Simulation summary

We ran r2SCAN meta-GGA on a (100) slab of Ag1 B1 S2 (about 13 Å thick (on the ordered crystal's own axes), with Se for the outermost S) and found that its electron affinity is 4.18 eV.

When In2 Pd1 (#140) is calculated with r2SCAN meta-GGA, the lattice constant a is 6.565 Å and the lattice constant c is 5.714 Å.

We ran HSE06+D3 on Hf1 Pt3 S8 (#12) and found that its theoretical band gap is 1.66 eV.

When neutral antisite antimony on the phosphorus sublattice (Sb_P) in As3 In6 P2 Sb1 (#10) (24-atom cell) is calculated with HSE12, the density of states within about 0.4 eV of the Fermi level is 0.363 states/eV per atom.

When the (010) O4 Ti1 V1 surface (#11) (3.7 Å film) is calculated with r2SCAN meta-GGA, the electron affinity is 4.76 eV.

Experiment gives HgSe (zinc blende, F-43m) a hole mass of 0.78 m_e. We ran r²SCAN+D3(BJ) on HgSe (Pnma) and found that its hole mass (harmonic mean over directions) is 0.174 m_e.

We ran EAM (force field) on the (100) surface of Ti3Al (I4/mmm) (5.9 Å film) and found that its surface energy is 1.30 J/m2.

We ran HSE06 hybrid DFT on scandium replacing platinum (Sc_Pt) in L12 TiPt3 (#221) (1 in 24) and found that its density of states within about 0.4 eV of the Fermi level is 0.435 states/eV per atom.

We ran GW (G₀W₀@r²SCAN) on a neutral missing selenium atom (V_Se) (next to 3 Pb and 3 Sn) in Mg1 Pb1 Se3 Sn1 (#156) (54-atom cell) and found that its theoretical widest gap near the Fermi level is 0.732 eV and its theoretical gap between filled and empty levels is 0.732 eV.

We ran r2SCAN meta-GGA on a neutral Au-on-Ni antisite (site 1 of 2) in Ni2AuCu (I-4m2) (32-atom cell, from the pure elements) and found that its defect formation energy is 0.17 eV.

We ran HSE06 hybrid DFT on NiAs-type PdTe and found that its density of states within about 0.2 eV of the Fermi level is 0.438 states/eV per atom and its mean Fermi velocity is 6.843 10⁵ m/s.

When a 2D sheet of Bi1 Sb1 Te3 (#160) (3 layers) is calculated with HSE03, the theoretical band gap is 0.63 eV.